Computed values

| Crystal | Symmetry | Method | Result |
|---|---|---|---|
| Au<sub>7</sub>Pt (3 3 1) | Fm-3m, #225 | r2SCAN | surface energy γ 1.16 J/m² |
| K<sub>2</sub>MgC<sub>2</sub>O<sub>6</sub> | R-3m, #166 | optB86b-vdW | theoretical E<sub>g</sub> 4.10 eV |